Computed values

We ran r²SCAN+rVV10 on SF6 on bare C-type (bixbyite) Y2O3(111) (coverage 0.52 per nm², intact) (remark: at best metastable, as a reacted form is lower in r2SCAN+rVV10) and found that its shortest bond length between an F atom of the adsorbate and an Y atom of the surface is 2.78 Å and its largest change in S-F bond length on adsorption is 0.024 Å.